Q: What does harmonic transition-state theory on rev-vdW-DF2 give for (CH3)2NNH2* → CH3N(CH2)NH2* + H* on Rh(111) precovered with 9.9 CO/nm² (supercell area of 1.01 nm²) (remark: this method missed its lab check on clean surfaces' barriers; the layer rearranges into a higher form than its reference, and a lower one may exist; may be too fast, as any rise to the separated fragments isn't counted)?
A: The log10(k1/s⁻¹), forward step, T = 200 °C is 8.1, the log10(k1/s⁻¹), forward step, T = 300 °C is 9.2 and the log10(k1/s⁻¹), forward step, T = 400 °C is 9.9.

Task: estimate the B3LYP-D4/C-PCM result for neutral aqueous hydrolysis of Si(OSiH3)(OH)2–OSiH3 (a cluster mimicking SiO2) at the Si–O bond (without additional explicit water molecules, etchant 1 mol L⁻¹, associative route) (remark: this method missed its lab check).
Answer: ΔG at 25 °C from the lower to the upper of the two points defining the ωB97M-V barrier 156.9 kJ/mol